First-principles data

At the GGA-PBEsol level, the band of the antisymmetric deformation of CH3 bonded to Al (6 modes per cell) at the reacting site after the step O-SiMe3* + [AlMe2(OiPr)]2 → O-Al2Me3(OiPr)2* + SiMe4 (earlier: SiMe3(NMe2) binds at O-H and loses NMe2 as HNMe2) on α-cristobalite SiO2(101) surface with 4.9 single silanol groups per nm² (1.6 nm² cell) (remark: not checked against measurements; the product may have lower forms) shows a surface-normal component of the infrared intensity per cell of 3.4 km/mol.
At the rev-vdW-DF2 level, the band of the C-H stretch of CH2 bonded to C and N (the lower in wavenumber of 2 such; one mode per cell) at the reacting site after the step Si-H* + Hf(NEtMe)4 → Si-NEtMe* + HfH(NEtMe)3 on H/Si(100)-(2×1) at 1 ML coverage (one H on each dimerized Si) (1.2 nm² cell) (remark: not checked against measurements; the product may have lower forms) shows a surface-normal component of the infrared intensity per cell of 0.3 km/mol.